First-principles data

Fe5Co3Pd2(101) surface (P4/mmm, No. 123), film thickness 10.8 Å | DFT-PBEsol | net magnetic moment 2.02 μB/atom